{"compound": "2H-MoTe2", "system": "strained +6.75% in shear between [1-100] and [0001]", "method": "r²SCAN+rVV10", "energy relative to the unstrained cell [meV/atom]": 5.642, "shear stress [GPa]": 0.773}
{"compound": "NiAuCu2In8", "space_group": "I4/mmm", "method": "AM05", "remark": "doubtful: it includes the strain energy of another functional's geometry", "formation energy [eV/atom]": -0.03}
{"compound": "CrFe2Ni9", "space_group": "P4/mmm", "method": "r2SCAN meta-GGA", "density of states within about 0.4 eV of the Fermi level [states/eV per atom]": 0.735, "spin polarisation near the Fermi level [%]": -5.35, "largest spin moment on one atom [μB]": 3.208}
{"compound": "SbTaO4", "space_group": "Cmc2_1", "measured": "SbTaO4 (phase not stated): band gap = 3.7 eV (powder)", "method": "HSE06 hybrid DFT", "computed band gap [eV]": 3.41}
{"compound": "Fe3PtNi4", "space_group": "C2/m", "system": "(010) biaxial strain, ε = -4.5%", "method": "HSE06 hybrid DFT", "computed band gap [eV]": 0.00}
{"compound": "Y6RuO12", "space_group": "R-3", "method": "r2SCAN meta-GGA", "computed band gap [eV]": 0.00}
{"compound": "BaCaMn4Bi4", "space_group": "Pm", "method": "DFT (PBEsol)", "remark": "not the ground state", "lattice constant a [Å]": 7.730, "lattice constant b [Å]": 4.124, "lattice constant c [Å]": 7.937, "density [g/cm³]": 8.127, "mean distance to the nearest neighbour [Å]": 2.844, "β of the conventional cell [°]": 95.24}
{"compound": "C6H8O2", "space_group": "C2/c", "method": "B3LYP", "computed band gap [eV]": 3.93}
{"compound": "Pb5SnTe6", "space_group": "C2/m", "method": "HSE06 hybrid DFT", "formation energy [eV/atom]": -0.44}
{"compound": "CoIn2", "space_group": "Fm-3m", "method": "HSE06 hybrid DFT", "computed band gap [eV]": 0.00}
{"compound": "Rb2Sc2As2S", "space_group": "I4/mmm", "method": "WC", "density of states within about 0.2 eV of the Fermi level [states/eV per atom]": 0.319}
{"compound": "La3Ni2C6", "space_group": "I4/mmm", "method": "DFT (PBEsol)", "volume [Å³/atom]": 14.5}
{"compound": "HfZrVTe6", "space_group": "Cm", "system": "spins alternating (110) planes", "method": "rVV10", "net magnetic moment [μB/atom]": 0.00}
{"compound": "Pd2Cu2Ag3", "space_group": "Cm", "system": "(010) biaxial strain, ε = +2%", "method": "EAM (force field)", "volume [Å³/atom]": 15.1}
{"compound": "double perovskite Sr2CoNbO6", "space_group": "Fm-3m", "method": "HLE17", "remark": "doubtful", "hole mass (harmonic mean over directions) [m_e]": 3.704}
{"compound": "Pb4CdS4Te", "space_group": "I4/m", "system": "-0.5% [100] uniaxial strain", "method": "MS1", "computed smallest direct gap [eV]": 1.153}